When hexagonal LiPrGe (space group #189) is calculated with HSE06, the calculated band gap is 0.23 eV.
When the (10-11) facet of D019 WIr3 (space group #194) (film 9.7 angstroms in thickness) is calculated with r²SCAN, the mean distance to the nearest neighbour is 2.631 Å, the distance between the film's outermost nuclei is 8.875 Å and the shortest distance between two atoms is 2.588 Å.
When a neutral La-site vacancy (V_La) (10-fold site) in tetragonal La8Ge5Bi (space group #82) (28 atoms per supercell) is calculated with PBEsol (remark: doubtful: the average over energy may be far from the value at the Fermi level itself, and can even change the other way), the density of states within about 0.4 eV of the Fermi level is 0.656 states/eV per atom.
When cubic Zr3Al2O (space group #213) is calculated with HSE06, the formation energy is -1.29 eV/atom.